{"compound": "amorphous multicomponent oxide with In, Ga and Zn cations in a mole ratio of 3:1:1", "system": "O atom (bonded to 2 In, 1 Ga and 1 Zn; 3.65 Å from the defect) at an O vacancy holding two H (charge +2; as one H on metal and a hydroxyl; the missing O was bonded to 3 In and 1 Zn; nearest metals In at 2.1 Å, In at 2.2 Å, Zn at 2.7 Å, In at 2.7 Å and Zn at 2.9 Å)", "method": "HSE06 on r2SCAN geometries", "remark": "such values missed their lab check; a learned potential made the glass", "¹⁷O quadrupolar coupling constant C_Q [MHz]": 4.36}
{"compound": "α-quartz silicon dioxide", "system": "oxygen–zirconium complex (Oᵢ–Zr_Si), charge +1, spin 1/2, about C1 symmetry, nucleus: O with 1 Si at 1.61 Å and 1 Zr at 1.92 Å, 2.63 Å from the atom with the most spin", "method": "r2SCAN on HSE06 geometries", "remark": "in a test radical the isotropic part was over 25% off the all-electron value", "¹⁷O A_iso [MHz]": -4.67, "¹⁷O anisotropic hfi parameter (A∥ − a)/2 [MHz]": -4.82}
{"compound": "initially bare Cu(111), then modified (added O: 6.1 per nm²)", "system": "recoil ejection of O from the surface, kick along the outward normal to the O atom, which has 3 O-Cu bonds to the surface and is outermost, 0.66 nm² cell at 0 K", "method": "r2SCAN", "remark": "this method missed its lab check on differences between elements' cohesive energies", "E_removal (neutral O to infinite separation, unrelaxed) [eV]": 4.48}
{"compound": "wurtzite AlN", "space_group": "P63mc", "system": "Mg on Al's site next to interstitial H, net spin 0 μB at charge 0 and 1 μB at charge -1, in a metastable form at charge -1", "method": "HISS", "remark": "one charge is never the lowest (negative U); this method missed its lab check", "charge-state transition level (0/−1) referenced to the VBM [eV]": 5.78, "charge-state transition level (0/−1) under the CBM [eV]": 0.84}
{"compound": "β-Si₃N₄(0001) with surface densities of 6.0 nm⁻² for NH₂ and 6.0 nm⁻² for NH", "system": "band of the rock of CH3 bonded to N (mixed with the antisymmetric N-C stretch of CH3 bonded to N; the 3rd highest in wavenumber of 3 such; 4 modes per cell) at the reacting site after the step N-H* + HfCp(NMe2)3 → N-Hf(C5H5)(NMe2)2* + HNMe2, slab model with a cell area of 1.5 nm²", "method": "PBEsol", "remark": "not checked against measurements; the product may have lower forms; rough, from few k-points", "per-cell infrared absorption intensity summed over x and y in the surface plane [km/mol]": 7.3}
{"compound": "amorphous multicomponent oxide with In, Ga and Zn cations in a mole ratio of 1:4:1", "system": "O atom (neighbours Ga at 1.87 Å (which has 4 O), Ga at 1.87 Å (4 O), Ga at 1.88 Å (5 O); 3.82 Å from the defect) at an O vacancy holding one H (charge +1; as H on metal; the missing O was bonded to 1 In and 2 Ga; nearest metals Ga at 2.0 Å, In at 2.1 Å, Ga at 2.2 Å, Ga at 3.1 Å and In at 3.6 Å)", "method": "HSE06 ΔSCF on r2SCAN geometries", "remark": "not checked against measurements; a learned potential made the glass; without the cell's charged background, about 0.2 eV higher per unit of positive charge", "E_B(O 1s) − ⟨E_B(O 1s, defect-free film)⟩ [eV]": 0.50}
{"compound": "RhCl(CO)₂ adsorbed on a MnP-type RhSi(011) slab (axes b < a < c), Si-terminated and precovered with 7.6 I per nm²", "system": "periodic surface cell of 1.58 square nanometres", "method": "rev-vdW-DF2", "remark": "this method missed its lab check on clean surfaces; it may split as it lands; it binds differently on the clean surface", "change in adsorbate binding energy from the clean surface (positive = weakened, negative = strengthened) [eV]": 2.22}
{"compound": "Al(Me-amd)I2 adsorbed on Al/Cu-terminated η2-CuAl(001) (axes b < c < a)", "system": "Me-amd: N,N'-dimethylacetamidinate", "method": "rev-vdW-DF2", "remark": "this method missed its lab check on binding energies", "adsorption Gibbs free energy ΔG_ads(T, p) at T = 200 °C and p = 10 Pa, harmonic approximation [eV]": -1.00, "adsorption Gibbs free energy ΔG_ads(T, p) at T = 300 °C and p = 10 Pa, harmonic approximation [eV]": -0.64, "adsorption Gibbs free energy ΔG_ads(T, p) at T = 400 °C and p = 10 Pa, harmonic approximation [eV]": -0.28}
{"compound": "gaseous GeH3(OMe)", "system": "name: methoxygermane", "method": "G0W0@ωB97X-D3(BJ)//ωB97X-D3(BJ)", "ionization energy of occupied level 1, counted from the highest, degenerate levels grouped [eV]": 10.5, "ionization energy of occupied level 2, counted from the highest, degenerate levels grouped [eV]": 11.4, "ionization energy of occupied level 3, counted from the highest, degenerate levels grouped [eV]": 12.7, "ionization energy of occupied level 4, counted from the highest, degenerate levels grouped [eV]": 15.0, "ionization energy of occupied level 5, counted from the highest, degenerate levels grouped [eV]": 15.6, "ionization energy of occupied level 6, counted from the highest, degenerate levels grouped [eV]": 18.9}
{"compound": "SiH2I adsorbed on Si-terminated C54-TiSi2(111) precovered with 10.3 CH3 per nm²", "system": "1.36 nm² cell", "method": "rev-vdW-DF2", "remark": "the surface itself rearranges; the layer has a lower arrangement that the search missed; may include a further rebuilding of the surface", "shortest bond from adsorbate Si to surface Si [Å]": 2.50, "longest Si-H bond length in the adsorbate [Å]": 1.50, "Si–I bond length in the adsorbate [Å]": 2.53}
{"compound": "tetragonal STO", "system": "molybdenum replacing titanium (Mo_Ti), charge +1, spin 1/2, about C1 symmetry, nucleus: Mo with 6 O at 1.86 to 2.02 Å, part of the defect and with the most spin", "method": "HSE06", "remark": "not checked against measurements; some of the distortion may be the host's own", "molybdenum-95 NQCC [MHz]": -0.74, "asymmetry of the EFG tensor": 0.33}
{"compound": "gaseous Cu(OMe)", "system": "name: methoxocopper", "method": "binary-encounter-Bethe (BEB) theory on G0W0 levels//ωB97X-D3(BJ)", "remark": "not checked against measurements", "total electron impact ionisation cross-section at 70 eV [Å²]": 9.15, "total electron impact ionisation cross-section at 100 eV [Å²]": 9.38, "total electron impact ionisation cross-section at 200 eV [Å²]": 8.37, "total electron impact ionisation cross-section at 500 eV [Å²]": 5.61, "total electron impact ionisation cross-section at 1000 eV [Å²]": 3.63}
{"compound": "orthorhombic perovskite PZO", "space_group": "Pbam", "system": "ruthenium in an interstitial position (Ruᵢ)", "method": "r2SCAN", "nearest-neighbour Ru–O distance, charge state +5 [Å]": 1.91, "nearest-neighbour Ru–O distance, charge state +2 [Å]": 2.13, "nearest-neighbour Ru–O distance, charge state +1 [Å]": 2.15, "nearest-neighbour Ru–O distance, charge state 0 [Å]": 2.15, "nearest-neighbour Ru–O distance, charge state -2 [Å]": 2.13, "nearest-neighbour Ru–O distance, charge state -4 [Å]": 2.14}
{"compound": "amorphous oxide of In and Ga in the atomic ratio 1:2", "system": "Ga atom (neighbours O at 1.80, 1.85 and 1.90 Å; H at 1.66 Å; nearest metal Ga at 3.07 Å; 1.66 Å from the defect) at an O vacancy holding one H (charge +1; as H on metal; the missing O was bonded to 1 In and 2 Ga; nearest metals Ga at 1.7 Å, In at 2.2 Å, Ga at 2.4 Å, In at 3.2 Å and Ga at 3.6 Å)", "method": "r2SCAN", "remark": "not checked against measurements; a learned potential made the glass; without the cell's charged background, about 0.2 eV higher per unit of positive charge; with the core hole its sign may differ", "ΔE_B(Ga 1s, initial state) with respect to the pristine-film Ga average [eV]": 0.60, "initial-state gallium 1s core-electron binding energy minus that of the same atom without the defect [eV]": 0.70}
{"compound": "bare MgO(100)", "system": "surface Mg atom (bonded to 5 O; 2.2 Å below the adsorbate-free surface's top heavy atom) beside the adsorbed product of the step Si2Cl6 → SiCl3* + SiCl3* (SiCl3 = trichlorosilyl), coverage 0.71 per nm²", "method": "r2SCAN on r2SCAN+rVV10 geometries", "remark": "the product may have lower forms", "ground-state QTAIM charge of Mg [e]": 1.66, "net Bader charge of the core-ionized magnesium atom, core-hole charge included [e]": 2.26}
{"compound": "monoclinic P21/c Hf₀.₅Zr₀.₅O₂ co-doped with Sc (6.25%) and P (6.25%) on the cation sublattice", "system": "stress-free, Hf₁₄Zr₁₄Sc₂P₂O₆₄ SQS supercell, one configuration", "method": "r2SCAN", "remark": "not checked against measurements", "average high-frequency dielectric constant ε_∞": 4.53}
{"compound": "polar orthorhombic hafnia", "space_group": "Pca2₁", "system": "nitrogen–magnesium complex (N_O–Mg_Hf), charge +2, spin 1/2, on the O site with 3 Hf at a mean 2.10 Å, about C1 symmetry, nucleus: O with 1 N at 1.34 Å, 1 Mg at 2.09 Å and 2 Hf at 2.39 to 2.83 Å, 1.34 Å from the atom with the most spin", "method": "HSE06", "remark": "the electron may be partly the host's own", "principal component of A(¹⁷O) with the smallest absolute value [MHz]": 12.9, "¹⁷O HFC principal value A_ii (second largest in magnitude) [MHz]": 15.3, "¹⁷O HFC principal value A_ii (greatest in magnitude) [MHz]": -95.7, "core-polarization contribution to the ¹⁷O isotropic hyperfine coupling constant [MHz]": 28.5}
{"compound": "amorphous Ga-Zn oxide (Ga:Zn = 5:1)", "system": "O atom (bonded to 3 Ga; 2.63 Å from the defect) at an O vacancy holding one H (charge +1; as H on metal; the missing O was bonded to 3 Ga; nearest metals Ga at 1.8 Å, Ga at 2.1 Å, Ga at 2.9 Å, Ga at 3.1 Å and Ga at 3.7 Å)", "method": "r2SCAN", "remark": "not checked against measurements; a learned potential made the glass; includes a lasting rearrangement of the glass; without the cell's charged background, about 0.2 eV higher per unit of positive charge; with the core hole its sign may differ", "ΔE_B(O 1s, initial state) with respect to the pristine-film O average [eV]": 0.34, "initial-state oxygen 1s core-electron binding energy minus that of the same atom without the defect [eV]": 0.10}
{"compound": "orthorhombic antipolar ZrO₂ (space group No. 61, Pbca) containing strontium on 3.12% and niobium on 6.25% of its cation sites", "system": "stress-free, Zr₂₉Nb₂SrO₆₄ SQS supercell, one configuration", "method": "r2SCAN+rVV10", "cell volume per cation [Å^3]": 33.76}
{"compound": "cyclo[CH(CH2CH3)CH2CH2CH2CH2] adsorbed on Al-terminated NiAl(100)", "method": "detailed balance with unit sticking on rev-vdW-DF2", "remark": "this method missed its lab check on binding energies", "log10 of the thermal desorption rate constant k_des in s⁻¹ at 200 °C": 10.9, "log10 of the thermal desorption rate constant k_des in s⁻¹ at 300 °C": 11.8, "log10 of the thermal desorption rate constant k_des in s⁻¹ at 400 °C": 12.4}
{"compound": "amorphous oxide of In and Zn in the atomic ratio 1:2", "system": "O atom (bonded to 2 In and 1 Zn; to 2 In and 2 Zn without the defect; 2.85 Å from the defect) at interstitial H (charge -1; as H on metal; nearest metals Zn at 1.8 Å, In at 1.9 Å, In at 2.3 Å, Zn at 2.8 Å and Zn at 3.2 Å)", "method": "r2SCAN", "remark": "not checked against measurements; a learned potential made the glass; usually not the lowest form at this charge; includes a lasting rearrangement of the glass; without the cell's charged background, about 0.2 eV higher per unit of positive charge; with the core hole its sign may differ", "ΔE_B(O 1s, initial state) with respect to the pristine-film O average [eV]": -0.43, "initial-state oxygen 1s core-electron binding energy minus that of the same atom without the defect [eV]": 0.02}
{"compound": "inward diffusion of O at the Ru(10-11) surface", "system": "1.5 O atoms/nm², from its most stable site on the surface to that up to 2.15 Å deep", "method": "rev-vdW-DF2", "remark": "this method missed its lab check", "overall activation energy (no ZPE) [eV]": 3.21, "shift in activation energy due to zero-point vibrations [eV]": -0.02, "frequency prefactor evaluated at 300 °C [s⁻¹]": 6.3e+12}
{"compound": "the transition state of the gas-phase oxidative addition Mo(EtCp)2 + Si2H6 → Mo(EtCp)2(SiH3)2", "system": "triplet path", "method": "ωB97X-D3(BJ)", "magnitude of ν_imag [cm^-1]": 112, "Hirshfeld partial charge summed over the first reactant's atoms [e]": 0.26, "fragment spin population of reactant 1": 1.65}
{"compound": "reaction MoCp(CO)2(NO)(g) + 3/2 HCHO(g) → Mo(s) + 3/2 C2H2(g) + HCN(g) + 9/2 CO(g) + 2 H2(g)", "method": "optB88-vdW//rev-vdW-DF2", "remark": "this method missed its lab check, putting depositions too far uphill", "electronic energy of reaction [eV]": 6.77, "ΔG_rxn (200 °C, each gas at 1 bar) [eV]": 1.49, "ΔG_rxn (300 °C, each gas at 1 bar) [eV]": 0.54, "ΔG_rxn (400 °C, each gas at 1 bar) [eV]": -0.41}